First-principles data

Q: What does DFT (PBE) give for GaAl2NP2(100) in I-4m2, #119 (3.7 Å thick layer)?
A: The electron affinity χ is 3.63 eV.

Task: estimate the DFT-LDA result for ordered CsCl0.5I0.5(10-10) in R-3m, #166 (10.1 Å thick layer).
Answer: electron affinity χ 1.92 eV